Compound, Case, Method, Remark, EA [eV]
MoSSe, sheet, PBE+D3(BJ), doubtful, 3.6
SnS2, sheet, r2SCAN, -, 5.2
ZnSnTe2, "sheet, 180°-twisted bilayer with Te in the hollow position", PBE+D3(BJ), doubtful, 5.4
BiSbSTe2, "sheet, 180°-twisted bilayer, Te-on-Sb stacking", PBE+D3, doubtful, 4.4
MoSe2, sheet, r2SCAN+rVV10, -, 3.9
MoTe2, "sheet, parallel bilayer, Te-on-Mo stacking", PBEsol, doubtful, 3.9
GaSe, "sheet, 180°-twisted bilayer with Se in the hollow position", vdW-DF-cx, -, 3.9
BiSbSeTe2, "sheet, 180°-twisted bilayer, Te-on-Sb stacking", HSE06, doubtful, 4.3
MoSTe, sheet, LDA, doubtful, 3.6
GaInS2, "sheet, parallel-stacked bilayer, S on top of S", PBE+rVV10L, doubtful, 4.9
GaInTe2, "sheet, 180°-twisted bilayer, Te-on-In stacking", PBE+D3(BJ), doubtful, 4.3
TiS2, "sheet, 180°-twisted bilayer, S-on-S stacking", vdW-DF2, -, 5.9
Hf2N2IBr, "sheet, 180°-twisted bilayer, I-on-N stacking", LDA, doubtful, 5.0
WS2, "sheet, two layers, turned 180°, S over S", LDA, -, 4.1
HfSe2, "sheet, two layers, parallel, Se over Se", PBE+D3(BJ), -, 5.1
Tl2O, "sheet, two layers, turned 180°, Tl over Tl", HSE06@PBE, -, 4.0
Bi2Se2Te, "sheet, 180°-twisted bilayer, Se-on-Te stacking", LDA, -, 5.1
BP, "sheet, parallel-stacked bilayer with B in the hollow position", LDA, doubtful, 4.6
Bi2S3, "sheet, parallel-stacked bilayer, S on top of S", revPBE+D3(BJ), -, 5.1
MoS2, "sheet, 180°-twisted bilayer, S-on-Mo stacking", rSCAN, -, 4.3
InS, "sheet, parallel-stacked bilayer with S in the hollow position", HSE06, -, 4.4
Bi2SeTe2, "sheet, parallel bilayer, Te-on-Se stacking", PBE+D3(BJ), -, 4.5
SnSe2, "sheet, parallel bilayer, Se-on-Sn stacking", PBE+D3(BJ), -, 5.4
WSSe, "sheet, parallel bilayer, Se-on-S stacking", LDA+SOC, doubtful, 5.0